First-principles data

- In₂TeSe (space group I4₁/amd, tetragonal): r2SCAN+rVV10 small-sphere absorption in water over the 400–700 nm range 9.4 μm²/μm³, small-sphere absorption in water over the 700–1350 nm range 18 μm²/μm³
- AlGe (space group Imm2, orthorhombic): r2SCAN meta-GGA small-sphere absorption in water over the 400–700 nm range 9.4 μm²/μm³, small-sphere absorption in water over the 700–1350 nm range 1.5 μm²/μm³
- La3BiPO (space group P21/m): r2SCAN+rVV10 small-sphere absorption in water over the 400–700 nm range 11 μm²/μm³, small-sphere absorption in water over the 700–1350 nm range 6.5 μm²/μm³
- VPt₂Ag (space group P4/mmm, tetragonal): r2SCAN meta-GGA small-sphere absorption in water over the 400–700 nm range 12 μm²/μm³, small-sphere absorption in water over the 700–1350 nm range 4.1 μm²/μm³
- PdIn (space group C2/m, monoclinic): r2SCAN meta-GGA small-sphere absorption in water over the 400–700 nm range 23 μm²/μm³, small-sphere absorption in water over the 700–1350 nm range 5.0 μm²/μm³
- Sr2CaPd2 (space group Immm): r2SCAN meta-GGA small-sphere absorption in water over the 400–700 nm range 32 μm²/μm³, small-sphere absorption in water over the 700–1350 nm range 7.6 μm²/μm³
- Ba₂AgSe₃ (space group Cmcm, orthorhombic): r2SCAN+rVV10 small-sphere absorption in water over the 400–700 nm range 2.0 μm²/μm³, small-sphere absorption in water over the 700–1350 nm range 16 μm²/μm³
- Sr₂ZnFeO₆ (space group Fm-3m, cubic): r2SCAN+U small-sphere absorption in water over the 400–700 nm range 24 μm²/μm³, small-sphere absorption in water over the 700–1350 nm range 3.8 μm²/μm³